DFT results

| Formula | Space group | Case | Method | Remark | Result |
|---|---|---|---|---|---|
| tetragonal Ta₈CoNi₃ | P422, No. 89 | - | DFT (PBEsol) | doubtful: it includes the strain energy of another functional's geometry | formation energy per atom -0.27 eV per atom |
| cubic SnGe | F4̄3m, No. 216 | - | MS2 | doubtful: it includes the strain energy of another functional's geometry | formation energy per atom 0.03 eV per atom |
| monoclinic NbWS₂Se₂ | Cm, No. 8 | two-dimensional crystal, layer number N = 1 | PBE+D3(BJ) | - | formation energy per atom -0.77 eV per atom |
| monoclinic Al₉In₃S₁₄ | Pm, No. 6 | - | DFT (PBEsol) | - | calculated electronic band gap 0.00 eV |